[DFT (LDA)] CaMnAsH (P4/nmm), (100) slab, 5.7 Å film: net spin moment = 0.63 μB per atom
[DFT-r2SCAN] MnFe6Ga (P-6m2), neutral helium interstitial (He_{i}), 24-atom cell, from the pure elements (remark: doubtful: it includes the strain energy of another functional's geometry): E_f = 5.15 eV
[PBE0@PBE] 1T-HfSe2 (P-3m1), sheet, 4 layers: ionization energy = 6.35 eV
[DFT-r2SCAN] Ba6ZnIn3Ge4 (C2): average distance between Zn and its 3 nearest neighbours = 2.618 Å, average distance between In and its 3 nearest neighbours = 2.748 Å
[RS-DDH+SOC] ordered In0.5Al0.5P0.625Sb0.375 (Pm), neutral antisite antimony on the phosphorus sublattice (Sb_{P}) (site 5 of 5), 64-atom cell: calculated maximum bandgap in the neighbourhood of the Fermi energy = 0.686 eV, calculated HOMO-LUMO gap = 0.686 eV
[DFT-r2SCAN] K2CdPbO4 (P2/m), neutral Xe interstitial, 32-atom cell, from the pure elements (remark: doubtful): E_f = 5.46 eV
[DFT (LDA)] Fe3PtN (Pm-3m): near-Fermi-level density of states (DOS, window half-width ≈ 0.4 eV) = 1.082 states/eV per atom, spin polarization P close to the Fermi level = -25.82 %, maximum spin magnetic moment on a single atom = 2.146 Bohr magnetons
[DFT-PBEsol] CoPt2Ni9 (P-3m1): PtNi3–CoNi3 mixing energy (Pm-3m endmembers as reference) = 7.327 meV atom⁻¹, isotropic Poisson ratio (VRH) = 0.309, polycrystalline longitudinal sound velocity = 5.615 km s⁻¹, polycrystalline transverse sound velocity = 2.954 km s⁻¹, ΘD (elastic) = 438.5 K
[DFT-HSE06] ordered Hg0.5Zn0.5S, (110) slab, about 8 Å thick (on the ordered crystal's own axes), with Se for the outermost S: E_vac − E_CBM = 3.89 eV
[DFT-r2SCAN] Ta (tantalum) (P63/mmc): calculated Eg = 0.00 eV; vs lab value: Ta (Im-3m): band gap = 0 eV (a metal, no gap)
[DFT-PBEsol] ordered CdS0.6Se0.4 (Immm): near-Fermi-level density of states (DOS, window half-width ≈ 0.4 eV) = 0.252 states/eV per atom
[MS-B86bl] NpSi3 (P4/mmm), neutral Si vacancy (site 2 of 2), 32-atom cell (remark: doubtful): net magnetic moment of the simulation cell (spin only) = 1.591 Bohr magnetons
[r2SCAN+rVV10] Mg2YAg (Cmcm): near-Fermi-level density of states (DOS, window half-width ≈ 0.4 eV) = 0.582 states/eV per atom
[DFT-r2SCAN] TiAl2 (P63/mmc), neutral aluminum vacancy (V_{Al}) (site 2 of 2), 36-atom cell: average outward relaxation of the first-neighbor shell around the defect = -0.250 Å, largest host-atom relaxation distance = 0.424 Å
[DFT-HSE06] BaSrSi (F-43m), (110) slab, 10.9 Å film: E_vac − E_CBM = 2.32 eV
[DFT-PBEsol] L12 NbRu3 (Pm-3m), cobalt-for-niobium substitution (Co_{Nb}), 1 in 8: near-Fermi-level density of states (DOS, window half-width ≈ 0.4 eV) = 1.087 states/eV per atom, spin polarization P close to the Fermi level = -0.10 %, maximum spin magnetic moment on a single atom = 0.501 Bohr magnetons
[mBEEF] La2Pd4ZnAl3 (C222), thallium-for-aluminum substitution (Tl_{Al}) (4-fold site), 1 in 9 (remark: doubtful: it includes the strain energy of another functional's geometry): substitution energy = 0.81 eV
[DD-RSH-CAM] A-type Y2O3 (P-3m1), W substituting for Y, 1 in 18: calculated HOMO-LUMO gap = 4.339 eV, net magnetic moment of the simulation cell (spin only) = 3 Bohr magnetons, maximum spin magnetic moment on a single atom = 1.623 Bohr magnetons
[DFT-PBEsol] Sr2MgIr4Ge3 (P-4m2), Zn substituting for Mg, 1 in 4: substitution energy = 0.06 eV
[DFT-PBEsol] VPd12 (Im-3): K0 = 190 GPa
[DFT-PBEsol] Ba2CaMoO6 (C2/m), fluorine-for-oxygen substitution (F_{O}) (4-fold site), 1 in 18: calculated maximum bandgap in the neighbourhood of the Fermi energy = 2.384 eV, calculated HOMO-LUMO gap = 0.000 eV
[DFT-HSE06] Y3ScO6 (R-3), antimony-for-scandium substitution (Sb_{Sc}) (site 1 of 2), 1 in 4: calculated maximum bandgap in the neighbourhood of the Fermi energy = 3.629 eV, calculated HOMO-LUMO gap = 3.629 eV
[DFT-PBEsol] InGa2Sb3 (Cmc21), (110) surface, 13.0 Å film: ionization energy = 4.57 eV
[DFT (LDA)] InGa2PSb2 (Cm), (010) slab, 8.5 Å film: ionization energy = 4.82 eV
[TM] Y3Au2Ge4 (C2/m), (010) slab, 8.7 Å film: calculated Eg = 0.00 eV
[HSEsol] L12 trinickel aluminide, (311) slab, 6.4 Å film (remark: doubtful: it includes the strain energy of another functional's geometry): E_surf = 2.49 J/m^2
[DFT-PBEsol] LaFeAl11 (P-1), neutral native lanthanum interstitial (La_{i}), 26-atom cell, from the pure elements: E_f = 3.97 eV
[DFT-HSE06] Sb2SeTe2, neutral Te-on-Se antisite in a sheet, 20-atom cell (remark: doubtful): E_vac − E_CBM = 4.46 eV
[DFT-HSE06] Cd2Zn4STe4Se (Cm): enthalpy of formation = -0.65 eV per atom
[r2SCAN+D3(BJ)] HgTeSe2 (C2/m), 2D form, 1 layer: calculated Eg = 1.94 eV
[HSE12s] K2NiF4-type Sr2VO4, (100) slab, 9.4 Å film: near-Fermi-level density of states (DOS, window half-width ≈ 0.2 eV) = 0.055 states/eV per atom, spin polarization P close to the Fermi level = 100 %, maximum spin magnetic moment on a single atom = 0.978 Bohr magnetons
[HISS] VCoAs (Pnma): calculated Eg = 0.00 eV